| crystal | symmetry | system | method | remark | result |
|---|---|---|---|---|---|
| NH2/NH-terminated β-Si3N4(0001) (6.0 NH2 nm⁻², 6.0 NH nm⁻²) | - | band of the bend of NH bonded to two Si (the lower in wavenumber of 2 such; one mode per cell) at the reacting site before the step N-H* + Hf(NEtMe)4 → N-Hf(NEtMe)3* + HNEtMe, 1.5 nm² cell | DFT-PBEsol | not checked against measurements | surface-normal component of the infrared intensity per cell 3.5 km/mol |
| substrate-free MoS2 monolayer with sulfur vacancies on 1/16 of its top-face S sites and adsorbed H2O | - | coverage 0.72 per nm², intact | rev-vdW-DF2//r²SCAN+rVV10 | not checked against measurements | energy of adsorption, negative when adsorption is favorable -0.18 eV |
| H-terminated Si(001)-(2×1) | - | band of the Si-B stretch of BH2 bonded to two Si (mixed with the motion of the slab's own bonds; the lower in wavenumber of 2 such; one mode per cell) at the reacting site after the step BH3(g) + H* → BH2* + H2(g) (at a surface Si atom), 2.4 nm² cell | r²SCAN+rVV10 | the product may have lower forms | average length of the bonds undergoing the stretching vibration 2.088 Å; longitudinal Cartesian force constant between the bonded atoms 5.1 eV/Å²; contribution of the assigned motion to the band 67 % |
| the reaction Al(dmap)I* → AlI* + dmap* on Al-terminated θ-CuAl2(001) | - | dmap: 1-dimethylamino-2-propoxide | harmonic transition-state theory on r²SCAN+rVV10//rev-vdW-DF2 | the same calculation in rev-vdW-DF2 missed its lab check on barriers; DFT didn't follow the whole path | log10(kf/s⁻¹) at 200 °C 0.1; log10(kf/s⁻¹) at 300 °C 2.4; log10(kf/s⁻¹) at 400 °C 3.9; log10 of the reverse rate constant in s⁻¹ at 300 °C, per site at unit coverages 4.2 |
| dissociative attachment process e + MoF6 → F⁻ + MoF5 in the gas phase | - | - | r²SCAN-D4//ωB97X-D3(BJ) | not checked against measurements | reaction threshold energy from thermochemistry at 0 K 0.88 eV |
| single F atom inserted into amorphous Ta36Si14N50 | - | in one cell, at the highest saddle of the easiest endless path, with nearby atoms Ta 2.05, Si 2.09, Ta 2.09, N 2.27, N 2.31, Ta 2.55 Å away, without zero-point energy | PBEsol on rescaled r²SCAN geometries | not checked against measurements; for H in metallic glasses such barriers are mostly above the measured ones; a learned potential made the glass | activation energy Qp for permeation from gaseous F2 on a per-atom basis -1.12 eV; Ea for diffusion 2.68 eV |
| gaseous Ca(O2CH) | - | name: (formato)calcium | ωB97M-V//ωB97X-D3(BJ) | - | E(cation//cation) − E(cation//neutral) -0.11 eV; change in anion energy upon geometry optimization from the neutral structure -0.06 eV |
| (3 NH2 + NH3)/GaN(0001) with one adsorbate atop every surface Ga | - | band of the Ga-N stretch of NH2 bonded to Ga (mixed with the torsion of NH2 bonded to Ga; motion of the slab's own bonds; 10 modes per cell), 1.0 nm² cell | r²SCAN+rVV10 | the slab has an unscreened polarization field | harmonic vibrational frequency of the band's lowest mode 526 cm^-1; position of the band's highest-lying mode in the harmonic approximation 587 cm^-1; harmonic infrared absorption frequency for surface-normal polarisation 587 cm^-1; ν̃_harm for in-plane polarised light 541 cm^-1 |
| oxygen vacancy defect in an amorphous Al2O3 capacitor with top and bottom W(110) electrodes | - | 3.7 Å from the electrode's outer plane at interface 1, in the amorphous Al2O3, at a site bonded to 3 Al, 8.8×10¹³ per cm² | LAK | one site in one model; only its sign was checked against measurements | electron barrier shift (positive for an increase in effective work function) 0.18 eV |
| 2H-WS2 | P63/mmc, #194 | substitutional iodine on the sulfur site (IS) | hybrid DFT (HSE06) | this method missed its lab check | most positive stable charge 1 e |
| TiO2 (brookite, 2 Hf in place of Ti per 8 f.u. cell) | - | one quasi-random cell, stress-free | HSE06 on r²SCAN+rVV10 geometries | the same calculation in r2SCAN+rVV10 missed its lab check; these methods wrongly put other TiO2 phases below rutile; the brookite cell's phonons weren't tested | total energy referenced to the rutile polymorph -48.5 meV per formula unit |
| substitutional S on the Al site at the NiAl(110)/Ru(0001) coincidence interface | - | one solute atom per 0.93 nm², matched at 8:15 surface cells, rotated by 30°, Ru strained by -0.2% and -2.2% | DFT (r2SCAN) | not checked against measurements; an idealized interface, with no sites tried inside the Ru; the conductor would break within itself first | free-surface segregation energy from a substitutional site in bulk NiAl (negative if bound) (solute on the Ru fracture surface) -2.75 eV |
| bare SnO2 rutile (110) surface | - | surface Sn atom (bonded to 5 O, and to O of the adsorbate; 1.4 Å below the adsorbate-free surface's top heavy atom) beside the adsorbed product of the step MoO2Cl2 → MoO2Cl* + Cl*, coverage 0.78 per nm² | r²SCAN ΔSCF on r²SCAN+rVV10 geometries | its lab check passed, but had no case like this; its calibration, in a metal, may not carry over; the product may have lower forms | Sn 3d5/2 BE (vs. E_vac of the adsorbate-free surface, one-point calibration to experiment) 493.42 eV |
| gaseous pyrazole | - | - | binary-encounter-Bethe (BEB) theory on Hartree-Fock orbitals with an ωB97M-V threshold | - | peak value of the total electron ionisation cross-section Q_ion 9.79 Å² |
| reaction MoO2Br2(g) + 3/2 HCHO(g) → Mo(s) + 3/2 CO2(g) + 2 HBr(g) + 1/2 H2O(g) | - | - | r²SCAN+rVV10//rev-vdW-DF2 | this method missed its lab check, putting depositions too far uphill | reaction energy (electronic) 0.03 eV; Gibbs free energy change at 200 °C for gaseous reactants and products each at 1 bar -0.81 eV; Gibbs free energy change at 300 °C for gaseous reactants and products each at 1 bar -0.97 eV; Gibbs free energy change at 400 °C for gaseous reactants and products each at 1 bar -1.13 eV |
| amorphous Al2O3 with a surface OH density of 7.2 nm⁻² | - | N atom (in C8H25MoN4; bonded to 2 C and Mo; accepting an H bond from O) of reacted Mo(NMe2)4 (turned into C8H25MoN4 (with H from the slab, on O)), coverage 0.90 per nm² | r²SCAN ΔSCF on r²SCAN+rVV10 geometries | not checked against measurements; one small patch, and a learned potential made the glass; the surface is metastable, as it has a lower form; other products may be lower | core-level N 1s binding-energy shift (relative to N bonded to 2 C and Mo in gaseous Mo(NMe2)4) 0.44 eV; initial-state part of the N 1s shift (relative to N bonded to 2 C and Mo in gaseous Mo(NMe2)4) 1.23 eV; final-state (screening) part of the N 1s shift (relative to N bonded to 2 C and Mo in gaseous Mo(NMe2)4) -0.79 eV |
| gaseous TaCl4(OtBu) | - | name: (tert-butoxo)tetrachlorotantalum | ωB97M-V without VV10//ωB97X-D3(BJ) | not checked against measurements | mean electronic polarisability at zero frequency 23.1 Å^3 |
| HfO2:La (18.8 cat%) in the monoclinic P21/c phase with compensating V_O on 4.69% of sites | - | stress-free, one quasi-random Hf26La6O61 cell | r²SCAN+rVV10 | - | Z*(La), mean 4.27 e; Z*(Hf), mean 5.02 e; Z*(O), mean -2.56 e |
| Ag | Fm-3m, #225 | in tension along [110], other stresses relaxed | DFT (r2SCAN) | - | shortest Ag–Ag bond length at peak stress among bonds present in the unstrained crystal 2.87 Å; largest separation of initially neighboring silver atoms at the highest stress reached 3.12 Å |
| interstitial hydrogen near the SiO2/Si(111) heterointerface | - | 5.3 Å into the amorphous SiO2 from interface 2, bonded to 1 O at charge +1, bonded to 1 Si at charge -1 | hybrid DFT (HSE06) | one site in one model | net magnetic moment (spin only) in charge state -1 0.00 μB; shortest bond length of the H atom, to Si, charge state -1 1.501 Å; IAO-based partial atomic charge on H at total charge -1 -0.24 e |
| gaseous AlMe(OSiH3) | - | name: methyl(siloxo)aluminium | ωB97M-V//ωB97X-D3(BJ) | - | proportion of Al 3s character in the vertically ionised molecular orbital 37 %; proportion of Al 3p character in the vertically ionised molecular orbital 30 %; proportion of C 2p character in the vertically ionised molecular orbital 13 %; proportion of O 2p character in the vertically ionised molecular orbital 6 %; vacated-MO fraction outside the free atoms' occupied AO shells (vertical ionization) 6 %; rms radius of the orbital vacated by ionization without geometry relaxation 1.8 Å |
| Cl impurity in the Σ27 (115)/[1-10] symmetrical tilt grain boundary of fcc Cu | - | one solute atom per 1.00 nm² | DFT (r2SCAN) | not checked against measurements | solute segregation energy at the fracture surface, lowest-energy site of both surfaces, relative to a substitutional site in bulk Cu (negative means attraction to the surface) -4.16 eV |
| β-Ga2O3 | C2/m | vacancy of Ga next to interstitial H, in its lowest form at each charge | DD-r²SCAN | not checked against measurements | relaxation volume in charge state -2 with the Fermi level at the valence band maximum -0.5 Å^3; relaxation volume of the defect with charge -2, electron chemical potential at the CBM -14.8 Å^3; linear strain dependence of the formation energy under in-plane biaxial tension on (001), defect charge -2, Fermi level pinned at the valence band edge 151 meV/%; formation energy change per unit tensile strain under [100] uniaxial stress, q = -2, EF at the valence band maximum -57 meV/% |
| aqueous [Ti(C5H7O2)(OH)3(H2O)] | - | distorted octahedral, singlet, ligand bound by 2 carbonyl O; ligand, in any protonation state: acetylacetonate | ωB97M-V/SMD//B3LYP-D4 with no outer waters | - | lowest Wiberg bond order from Ti to the ligand's carbonyl O 0.43; highest Wiberg bond order from Ti to the ligand's carbonyl O 0.44; lowest Ti–OH Wiberg bond index 0.89; largest Ti–hydroxide Wiberg bond order 0.97; Ti–O(H2O) WBI 0.20 |
| reaction intermediate of PtCl2(CO)2(g) + SiH4(g) → Pt(SiH3)Cl(CO)2(g) + HCl(g) | - | singlet, whose only reacting bonds are the old Pt-Cl and the new Pt-Si | ωB97X-D3(BJ) | - | Pt–Cl distance (bond broken in the reaction) 2.32 Å; Pt-Cl Mayer bond order (bond broken by the reaction) 0.78; H–Si distance (bond broken in the reaction) 2.51 Å; H-Si Mayer bond order (bond broken by the reaction) 0.11; Pt–Si separation for the bond created by the reaction 2.35 Å; Mayer bond order of the new Pt–Si bond made by the reaction 0.81 |
| breakdown of CHC(O)CHCCHC already adsorbed on ruthenium (0001) into CCHCCHCO* and CH* | - | - | harmonic transition-state theory on rev-vdW-DF2 | this method missed its lab check on barriers | log10(kf/s⁻¹) at 200 °C 11.1; log10(kf/s⁻¹) at 300 °C 11.6; log10(kf/s⁻¹) at 400 °C 11.9; log10 of the reverse rate constant in s⁻¹ at 300 °C, per site at unit coverages 3.7 |
| FSG (SiOF) with 7 at.% F (modeled as Si36F8O68) | - | reaction Si-F + NH3 → Si-NH2 + HF of one molecule with one Si-F bond, at one 1.58 Å bond picked as typical, with the attacked Si bonded to F at 1.58, O at 1.60, O at 1.61 and O at 1.61 Å, and the leaving F to 1 Si | transition-state theory on r²SCAN+rVV10 | not checked against measurements; the glass is a bond-switching model; no tunnelling or back reaction | log10 of the frequency factor in s⁻¹ at 25 °C, zero-point term included 12.9; log₁₀ of the elementary-step rate constant in s⁻¹ once the molecule has reached the bond, at 400 °C 2.8; log₁₀ k_eff (effective rate per bond in s⁻¹, equilibrium with 1 bar gas, 400 °C) -1.2; log10 of the frequency factor in s⁻¹ at 400 °C, zero-point term included 12.1; log₁₀ of the elementary-step rate constant in s⁻¹ once the molecule has reached the bond, at 900 °C 6.5; log₁₀ k_eff (effective rate per bond in s⁻¹, equilibrium with 1 bar gas, 900 °C) 1.7 |
| an isolated pair of neutral Be and Os atoms | - | lowest electronic state found, spin-unrestricted | scalar-relativistic r²SCAN | - | number of spin-up minus spin-down electrons with the atoms 0.15 Å apart 0.00; number of spin-up minus spin-down electrons with the atoms 0.2 Å apart 0.00; number of spin-up minus spin-down electrons with the atoms 0.25 Å apart 0.00; number of spin-up minus spin-down electrons with the atoms 0.3 Å apart 0.00; number of spin-up minus spin-down electrons with the atoms 0.35 Å apart 0.00; number of spin-up minus spin-down electrons with the atoms 0.4 Å apart 0.00 |
| an isolated pair of neutral Ga and Rh atoms | - | lowest electronic state found, the interaction energy over the bare nuclei's repulsion | scalar-relativistic r²SCAN | not checked against measurements | screening function of the repulsive pair potential at 0.3 Å 0.131; screening function of the repulsive pair potential at 0.35 Å 0.102; screening function of the repulsive pair potential at 0.4 Å 0.0810; screening function of the repulsive pair potential at 0.45 Å 0.0657; screening function of the repulsive pair potential at 0.5 Å 0.0529; screening function of the repulsive pair potential at 0.6 Å 0.0331 |
| alpha-quartz SiO2 | - | oxygen–silicon divacancy (VO–VSi), net spin 1 μB at charge -1 and 0 μB at charge -2 | DD-r²SCAN | it has rearranged away from the named sites | mass-weighted structural difference ΔQ = (Σ mi ΔR_i²)^½ between charge states -1 and -2 2.72 amu^½ Å; ΔR_max between charge states -1 and -2 0.34 Å |
| breakup of surface-bound SiHF into surface-bound SiF and H fragments on (021)-oriented, Si-terminated C49 TiSi2 (crystal axes chosen so that a < c < b) | - | - | optB88-vdW//rev-vdW-DF2 | the same calculation in rev-vdW-DF2 missed its lab check | activation barrier relative to the adsorbed reactant 0.36 eV |
| reaction TeO2F2(g) → TeO2F(g) + F(g) | - | - | r²SCAN-D4//ωB97X-D3(BJ) | not checked against measurements | bond dissociation energy (BDE) at 0 K 3.40 eV |